DFT results

formula; symmetry; system; functional; remark; formation energy per atom [eV per atom]; expt.
tetragonal silver thiogallate; -; -; PET-MAD-S 1.6 (machine-learned potential); -; -0.66; formation enthalpy -302.8 kJ/mol, or -0.7846 eV/atom (298 K, EMF)
Ti3Pd; Pm-3n; -; DFT (PBEsol); -; -0.37; -
MgZn3Hg2S2Se4; Cm, No. 8; -; PET-OMAD-S (machine-learned potential); -; -0.63; -
MoNi3Cu2Pd2; Pmm2, No. 25; 1 + 1 superlattice; MS1; doubtful: it includes the strain energy of another functional's geometry; 0.12; -
CrRu2ZnGa; Pmmn, No. 59; 2 + 2 superlattice; r2SCAN meta-GGA; -; -0.09; -
CoPt2NiAl4; Pmmm; -; HSE06 hybrid DFT; doubtful: it includes the strain energy of another functional's geometry; -0.90; -
HfFeIrGa; F-43m, No. 216; -; LAK; doubtful: it includes the strain energy of another functional's geometry; -0.50; -
Y2Co3Ru3Ni4; P6/mmm, No. 191; 1 + 1 superlattice; PET-OMat-S (machine-learned potential); -; -0.13; -
BaSrMg2O8; C2, No. 5; 1 + 1 superlattice; DFT-LDA; doubtful: it includes the strain energy of another functional's geometry; -2.09; -
TiBr2I2; Cmmm, No. 65; -; r2SCAN+D3(BJ); -; -1.29; -
MgHfNbC; P2/c, No. 13; 2 + 2 superlattice; r2SCAN meta-GGA; -; -0.46; -
BaCaZn2Bi2H2; Pm, No. 6; 1 + 1 superlattice; DFT (PBEsol); -; -0.52; -